| Compound | Space group | Theory | Shear modulus G [GPa] | Tensile modulus [GPa] |
|---|---|---|---|---|
| Mg3Nb6O11 | #164 | r2SCAN | 95 | 246 |
| ordered CoSb0.5As0.5 | #187 | r²SCAN+rVV10 | 76 | 196 |
| Zn24S23 | #6 | r2SCAN | 35 | 90 |
| FeNi3 | #12 | r2SCAN | 100 | 259 |
| Mn15Ge5C4 | P4/m | r2SCAN | 59 | 146 |
| Zn9Mn9N17 | P3m1 | r2SCAN | 96 | 249 |
| Zn2GeO4 | R-3 | r2SCAN | 30 | 83 |
| MgFeSi2N4 | P21 | r2SCAN | 107 | 272 |
| TaOBr3 | P42/mnm | r²SCAN+rVV10 | 17 | 42 |
| Ni(HCO2)2·2H2O | P21/c | r²SCAN+U | 16 | 41 |
| CuMn2CrO6 | C2/m | r²SCAN+U | 34 | 91 |
| ZnGaAlTiN4 | Pc | r2SCAN | 87 | 225 |